Computed values

* Ta2VC3(001) slab in Immm, 9.1 Å thin film: DFT-LDA E_surf 4.01 J/m2
* TiMo2(010) slab in Fmmm, 6.9 Å thin film: r2SCAN+rVV10 (remark: doubtful: it includes the strain energy of another functional's geometry) E_surf 2.94 J/m2
* AgInSn(010) slab in Cm, 8.5 Å thin film: PET-OMat-S (machine-learned potential) E_surf 0.22 J/m2
* beta-silicon nitride(0001) slab in P63/m, 5.8 Å thin film: r2SCAN meta-GGA (remark: doubtful: it includes the strain energy of another functional's geometry) E_surf 2.92 J/m2 [lab value: Si3N4 (phase not stated): mean surface energy = 1.8 J/m² (clean powder surface)]
* FeB-type titanium monosilicide(100) slab in Pnma, 13.1 Å thin film: revPBE (remark: doubtful: it includes the strain energy of another functional's geometry) E_surf 2.20 J/m2
* fct CoPt(110) slab, 9.5 Å thin film: MEAM (force field) E_surf 2.38 J/m2
* eta2-AlCu(010) slab, 6.0 Å thin film: MACE-MPA-0 (machine-learned potential) E_surf 1.18 J/m2
* LiCuClBr in P3m1, (11-20) surface, 5.8 Å film: WC (remark: doubtful: it includes the strain energy of another functional's geometry) E_surf 0.13 J/m2
* MnRhP4(110) slab in P2/m, 7.3 Å thin film: DFT-LDA (remark: doubtful) E_surf 1.71 J/m2
* LaCu2Si2 in I4/mmm, (100) surface, 6.2 Å film: PET-MAD-S 1.6 (machine-learned potential) E_surf 1.44 J/m2
* NaCuSe(100) slab in P4/nmm, 6.0 Å thin film: MACE-MPA-0 (machine-learned potential) E_surf 0.35 J/m2
* Pd2Ni5 in C2/m, (100) surface, 8.0 Å film: DFT-LDA (remark: doubtful: it includes the strain energy of another functional's geometry) E_surf 2.95 J/m2